Calculated properties

At the HSE06@PBE level, Na2CdSiO4 [C2221] shows a theoretical widest gap near the Fermi level of 4.094 eV and a theoretical gap between filled and empty levels of 4.094 eV. At the LDA level, rhombohedral Al₄CuRu [R3̄m] shows a density of states within about 0.2 eV of the Fermi level of 0.368 states/eV per atom.